According to LAK on r2SCAN geometries, P42/mnm SnO2 with [Se_O] = 1.1×10²¹ cm⁻³ (2.08% of O sites) (periodic array of neutral dopants, at the undoped r2SCAN lattice, site symmetry m, no spin-orbit coupling) (remark: not checked against measurements; another form is close in energy, and other methods may prefer it) has a calculated mean energy of the Se p level in the gap (above the valence band edge) of 0.65 eV, a calculated bottom of the Se p level in the gap (above the valence band edge) of 0.63 eV, a calculated top of the Se p level in the gap (above the valence band edge) of 0.68 eV, a Se p gap-state occupancy of 100 % and a share on Se of the Se p level in the gap of 45 %.
At the TASK on r2SCAN geometries level, β-Ga2O3 (space group C2/m) doped with 1.6×10²¹ cm⁻³ Se (2.78% substitution on the O sublattice) (periodic array of neutral dopants, site beside 3 Ga (1 of them tetrahedral), at the undoped r2SCAN lattice, no spin-orbit coupling) (remark: not checked against measurements) shows a calculated mean energy of the Se p level in the gap (above the valence band edge) of 0.77 eV, a calculated bottom of the Se p level in the gap (above the valence band edge) of 0.16 eV, a calculated top of the Se p level in the gap (above the valence band edge) of 0.98 eV, a Se p gap-state occupancy of 100 % and a share on Se of the Se p level in the gap of 35 %.